Computed values

Formula	Symmetry	System	Method	Change in volume [%]
Hf4ZrS2Se8	P-3m1	P = 1.5 GPa	PBE+D3(BJ)	-3.747
PbSiS4	I-4	at 6 GPa	DFT (PBEsol)	-18.18
ordered Ge0.5Si0.5C	R3m	P = 1 GPa	PBE+D3(BJ)	-5.123
hexagonal Ni2In	-	P = 4.5 GPa	r2SCAN meta-GGA	-2.672
ordered Sn0.2Si0.8C	P3m1	P = 1.5 GPa	DFT (PBE)	-0.784
L10 PtZn	-	P = 9 GPa	DFT (PBE)	-4.491
As3Se2S	P-3m1	at 15 GPa	DFT (PBEsol)	-15.03
TaCrAlC	P-3m1	P = 5 GPa	r2SCAN meta-GGA	-2.299